First-principles data

Within r2SCAN+rVV10, the reaction Ru(C6H6)(chd) → C12H13Ru* + H* (by C-H scission; Ru(C6H6)(chd) = (benzene)(1,3-cyclohexadiene)ruthenium) at a full inhibitor layer of aniline (bound by aniline → C6H6N* + ½ H2; 1.9 per nm²), less one molecule per cell, on clean (0001) facet of Ru (1.57 nm² supercell) (remark: an unconfirmed saddle) is found to have a reacting C···H separation at the transition state of 1.43 Å, a reacting H···Ru separation at the transition state of 1.73 Å and a reacting C···Ru separation at the transition state of 2.15 Å.